Simulation summary

| Crystal | Space group | Case | Method | Remark | Result |
|---|---|---|---|---|---|
| chlorinated (0001) surface of α-Al2O3 bearing 5.1 terminal chlorine atoms and 5.1 bridging OH groups per square nanometer | - | etch step *AlCl + *O + HF(g) + H2O(g) → *AlCl-F + *O-H + H2O(g) (HF splitting its H-F bond over AlCl and O, with H2O as the proton's relay), lateral cell size: 1.37 nm² | r2SCAN+rVV10 | - | computed band gap of the thin slab before the reaction step, including surface states 5.96 eV; computed electronic band gap of the thin slab model at the end of the step, including surface states, with any evolved gas removed 5.83 eV |
| third transition state in the aqueous cleavage of the Si-N bond of Si(OH)3-NH2 (a cluster model of silicon nitride) by F⁻ | - | 4 further explicit waters, etchant at 1 mol/L, associative path; at this point: H transfer | ωB97M-V/SMD//B3LYP-D4 | - | Si-N WBO (bond to leaving group) 0.39; net atomic charge of the silicon centre from intrinsic atomic orbitals 1.89 e; IAO atomic charge on the departing N atom -0.77 e |
| Rh–Bi pair (neutral atoms, isolated) | - | ΔE = E_pair − ΣE_atom, lowest electronic state identified | scalar-relativistic r2SCAN | not checked against measurements | V(r = 0.4 Å) 8315.8 eV; V(r = 0.45 Å) 5815.5 eV; V(r = 0.5 Å) 4200.7 eV; V(r = 0.6 Å) 2350.8 eV; V(r = 0.7 Å) 1364.4 eV; V(r = 0.8 Å) 809.8 eV |
| zinc-blende SiGe | F-43m | vacancy of Ge next to interstitial F, an ordered alloy, in its lowest form at each charge | DD-r2SCAN | the spin is unsure; not checked against measurements | transition level ε(−1/−2) measured from the VBM 1.01 eV; linear pressure coefficient of ε(-1/-2) − E_VBM -2 meV/GPa; rate of change with pressure of E_C − E_T for the (-1/-2) level -14 meV/GPa |
| stack of α-In2Se3-type In2S3 (fourfold side up), α-In2Se3-type In2S3 (fourfold side up) and α-In2Se3-type In2S3 (fourfold side down) (bottom to top) in AcBbA BaCcB CaAbC stacking | - | stacking order: bottom → top, anions: uppercase | r2SCAN+rVV10 | not checked against measurements; rough, as the gap is nearly or fully closed | computed VBM–CBM gap 0.04 eV |
| a-InGaZnO4 cooled at a rate of 270 × 10¹² K/s | - | Zn atom (bonded to 4 O at 1.88 to 2.19 Å), melt-quench model no. 3, without defects | r2SCAN with semicore states | such values missed their lab check; a learned potential made the glass | zinc-67 quadrupolar coupling C_Q -23.1 MHz |
| hydrogenated amorphous silicon nitride (SiN:H) with 20% H (modelled as Si44N62H26) | - | reaction Si-N + H2 → Si-H + H-N of one molecule with one Si-N bond, at one 1.75 Å bond picked for a low transition state, with the attacked Si bonded to 4 N, and the leaving N to 3 Si at angles of 116° and 133° to the bond | r2SCAN+rVV10 | not checked against measurements; the glass is a bond-switching model | E(pre-reaction complex) − E(empty glass) − E(free molecule) 0.05 eV |
| cubic BN | - | chlorine substitutional on nitrogen, charge state +1, 1 unpaired electron, free-carrier scattering neglected, defect concentration 1 × 10²⁰ cm⁻³ | PBEsol (partly with r2SCAN force constants) + T-matrix and Boltzmann transport | the same calculation in r2SCAN missed its lab check on dopants that give free carriers; the defect's scattering is probably a little low; leaves out scattering by the defect's spin or reorientation; rough, as a distortion around the defect is nearly unstable; rough, as it relaxed to another structure than r2SCAN's; that move may be an artifact of one k-point | mode-averaged phonon-defect scattering rate at ν = 3 THz 7.1 ns⁻¹; mode-averaged phonon-defect scattering rate at ν = 4 THz 530 ns⁻¹; mode-averaged phonon-defect scattering rate at ν = 6 THz 29 ns⁻¹; mode-averaged phonon-defect scattering rate at ν = 8 THz 30 ns⁻¹; mode-averaged phonon-defect scattering rate at ν = 12 THz 190 ns⁻¹; mode-averaged phonon-defect scattering rate at ν = 16 THz 140 ns⁻¹ |
| OH-terminated α-cristobalite SiO2(101) bearing 4.9 single Si–OH groups per square nanometer | - | surface O atom (bonded to Si, and to Zr of the adsorbate; 0.3 Å below the adsorbate-free surface's top heavy atom) beside the adsorbed product of the step O-Zr(C5H5)(NMe2)2* + H → O-Zr(C5H5)(NMe2)* + HNMe2 (earlier: ZrCp(NMe2)3 binds at O-H and loses NMe2 as HNMe2), adsorbate coverage of 0.61 per nm² | r2SCAN on r2SCAN+rVV10 geometries | the product may have lower forms | Bader effective charge of oxygen in the ground state -1.50 e; final-state partial charge on O from Bader analysis, including the charge of the core hole -0.85 e |
| a-TiO2 with an OH site density of 4.1 sites/nm² | - | reaction Ru(tmm)(CO)3 → Ru(tmm)(CO)2* + CO (Ru(tmm)(CO)3 = tricarbonyl(trimethylenemethane)ruthenium) at a full inhibitor layer of bis(dimethylamino)dimethylsilane (bound by SiMe2(NMe2)2 + H* → SiC4H12N* + C2H7N; 2.0 per nm²), 1.46 nm² periodic slab model | r2SCAN+rVV10 | one patch of a glass that a learned potential made | length of the reacting Ru–O bond in the transition-state structure 2.63 Å; length of the reacting Ru–C bond in the transition-state structure 2.53 Å |
| N vacancy near the interface of SiO2 on Si3N4 | - | d = 0.3 Å from interface 2 into a-Si3N4, local coordination 3 × Si | TASK | one site in one model; shallow levels aren't counted | thermodynamically stable charge state with E_F at the valence band maximum of amorphous Si3N4 1 e; most stable charge state when E_F lies at the CBM of a-Si3N4 -1 e |
| rhodium (111) surface with a quarter of its top-layer atoms replaced by zirconium | - | - | DFT-PBEsol | the added element's arrangement is assumed | E_vac − E_F 4.69 eV |
| gas-phase reaction Zr(NMe2)3(OEt) → Zr(NMe2)3(OH) + C2H4 | - | - | PBE0-D3(BJ) | - | absolute value of the TS imaginary frequency 1802 cm⁻¹; transition-state C-H bond length (bond being broken) 1.504 Å; transition-state O-C bond length (bond being broken) 1.746 Å; transition-state O-H bond length (bond being formed) 1.174 Å |
| diffusion of the Ni self-interstitial along the Σ3 (111)[1-10] symmetric tilt grain boundary in fluorite NiSi2 | - | - | RPBE | not checked against measurements | diffusion barrier along [1-10] 0.60 eV; diffusion barrier along [11-2] 0.60 eV |
| the reactant complex of the gas-phase insertion ZnCl2 + SiCl2 → Zn(SiCl3)Cl | - | singlet | PBE0-D3(BJ)//ωB97X-D3(BJ) | not checked against measurements | enthalpy relative to the separated reactants at 298 K -83.4 kJ mol⁻¹ |
| substitutional As at the Ni site 0.1 Å below the Ni/Si-terminated NiSi(010) surface | - | lattice constants ordered b < a < c, arsenic displaced from the site upon relaxation | rev-vdW-DF2 | - | height h of As above the top atoms of the bare surface 0.77 Å; shift of As from its lattice site 1.27 Å; shortest As–Si distance 2.43 Å; shortest As–Ni distance 2.44 Å; partial charge on As from Bader analysis -0.33 e; maximum host-atom displacement 1.00 Å |
| RhSi | Pnma, #62 | rhodium interstitial | LAK + defect scattering theory | not checked against measurements; only the initial slope, as a whole at.% may add far less; may depend on the cell's size | Δρ_0,avg/c in the dilute limit 344 μΩ cm per at.% |
| a-InGaZnO (In:Ga:Zn = 5:1:3) | - | O atom (bonded to 3 In and 1 Zn at 2.07 to 2.23 Å), melt-quench model no. 3, without defects | HSE06 on r2SCAN geometries | such values missed their lab check; a learned potential made the glass | NQCC C_Q for ¹⁷O 2.30 MHz |
| gas-phase dissociative ionization e⁻ + InMe(NEtMe) → InMe + NEtMe⁺ (rearranged) + 2 e⁻ | - | - | CCSD(T)//ωB97X-D3(BJ) | not checked against measurements | reaction threshold energy from thermochemistry at 0 K 6.31 eV |
| atomic N adsorbed on N-terminated ε-TaN(10-11) | - | - | rev-vdW-DF2 | - | q_ads (Bader) -1.40 e; adsorbate-induced work function change, one adsorbate per 1.12 nm² 0.20 eV; top harmonic vibrational frequency of the adsorbed species 594 cm⁻¹ |
| polar orthorhombic (Pca21) ZrO2 with Ga on 6.25% of the cation sites and compensating vacancies on 1.56% of the O sites | - | stress-free, one quasi-random Zr30Ga2O63 cell, uniform polarization reversal with oxygen crossing the cation planes, through Pbcm | DFT-PBEsol | the same calculation in r2SCAN+rVV10 missed its lab check; real films switch at far lower fields | homogeneous-switching coercive field from the path's steepest slope, forward 14.8 MV/cm; intrinsic coercive field for backward switching, from the steepest slope of the energy path 13.0 MV/cm |
| gaseous CH2FBr | - | name: bromofluoromethane | ωB97M-V without VV10//ωB97X-D3(BJ) | - | μ_tot 1.73 D; static isotropic electronic polarizability α_iso 5.62 Å³ |
| the gas-phase ligand exchange Al(CH3)2Cl + Al(C2H5)3 → Al(C2H5)(CH3)Cl + Al(C2H5)2(CH3) | - | - | PW6B95-D3(BJ)//ωB97X-D3(BJ) | not checked against measurements | ΔH of reaction at 298 K -1.2 kJ mol⁻¹ |
| gaseous Ru(PH3) | - | name: (phosphine)ruthenium | binary-encounter-Bethe (BEB) theory on Hartree-Fock orbitals with an ωB97M-V threshold | not checked against measurements; Hartree-Fock's electronic state may differ from DFT's; a species has a lower, rearranged form | k_iz (Maxwellian, T_e = 2 eV) 1.4e-15 m³/s; k_iz (Maxwellian, T_e = 3 eV) 6.3e-15 m³/s; k_iz (Maxwellian, T_e = 5 eV) 2.6e-14 m³/s; k_iz (Maxwellian, T_e = 10 eV) 9.5e-14 m³/s |
| Al/F co-substituted polar orthorhombic ZrO2, Al at 12.5% of the cation sublattice and F at 6.25% of the anion sublattice | - | stress-free, single Zr28Al4O60F4 special quasirandom structure, collective polarization reversal through the nonpolar tetragonal intermediate | r2SCAN+rVV10 | this method missed its lab check; the polar phase is strongly distorted; a more distorted form of the stress-free polar phase is lower; real films switch at far lower fields | homogeneous-switching coercive field from the path's steepest slope, forward 26.7 MV/cm; intrinsic coercive field for backward switching, from the steepest slope of the energy path 7.7 MV/cm |
| rearranged configuration of clean monoclinic HfO2(001) after F-for-O substitution (8.5 O nm⁻², 2 F per O) | - | in-plane supercell area: 1.05 nm2 | r2SCAN+rVV10 | a rebuilt layer, which a real surface needn't reach | vacuum-referenced VBM of the slab's upper half -9.65 eV; vacuum-referenced CBM projected on the upper half of the slab -4.49 eV |
| cristobalite-like GeSe2 | I-42d, #122 | lanthanum substitutional on germanium | DD-RSH-CAM | less sure for a partly filled d or f shell; a charge may not be stable; this method missed its lab check | transition level ε(+1/0) measured from the VBM 0.93 eV; transition level ε(+1/0) measured down from the CBM 1.94 eV; transition level ε(0/−1) measured from the VBM 1.02 eV; transition level ε(0/−1) measured down from the CBM 1.85 eV |
| bare Cu(111) | - | reaction RuO4 → RuO3* + O* at a full inhibitor layer of 1,2,4-triazole (bound by triazole → C2H2N3* + ½ H2; 5.4 per nm²), 1.48 nm² cell | r2SCAN+rVV10 | not checked against measurements; the inhibitors move aside, over an unknown barrier; the top may be a constrained point on the way into the layer | E_TS − E(separated reactants) -0.27 eV; ΔE‡ shift of the TS level by the inhibitor (inhibited − uninhibited, best site on each) 2.54 eV |
| monoclinic ZrO2 | P21/c | Mg on Zr's site, charge -1, spin 1/2, about C1 symmetry, nucleus: Mg with 6 O at 2.02 to 2.23 Å, part of the defect, 2.18 Å from the atom with the most spin | r2SCAN on HSE06 geometries | this charge is never the stable one | C_Q(²⁵Mg) 4.78 MHz; spin density integrated over the atom's Voronoi cell -0.004 electrons |
| amorphous In-Ga-Zn oxide (In:Ga:Zn = 1:2:1) | - | O atom (bonded to 1 In, 1 Ga and 2 Zn; 3.83 Å from the defect) at interstitial H (charge -1; as a hydroxyl; nearest metals Zn at 2.3 Å, Zn at 2.4 Å, Ga at 2.5 Å, In at 2.7 Å and In at 3.0 Å) | DFT-r2SCAN | not checked against measurements; a learned potential made the glass; metals trap two of the electrons, and in HSE06 such forms are almost never as stable as charge +1; without the cell's charged background, about 0.2 eV higher per unit of positive charge; with the core hole its sign may differ | initial-state oxygen 1s core-electron binding energy minus its mean value in the film without defects -0.20 eV; O 1s binding energy shift in the initial-state approximation, relative to the same atom without the defect 0.00 eV |
| gaseous PF3 | - | name: phosphorus trifluoride | PBE0-D3(BJ)//ωB97X-D3(BJ) | not checked against measurements; the ion is at best metastable | adiabatic electron affinity EA_ad -0.21 eV; first VDE of the corresponding monoanion 2.51 eV |
| amorphous Ta2O5 | - | reaction Ta-O + H2O → Ta-OH + H-O of one molecule with one Ta-O bond, at one 2.07 Å bond picked as typical, with the attacked Ta bonded to 6 O, and the leaving O to 3 Ta at angles of 106° and 106° to the bond, before the molecule comes | r2SCAN+rVV10 | a learned potential made the glass | Bader effective charge of the Ta being attacked 2.95 e; Bader charge on the leaving O atom -1.24 e |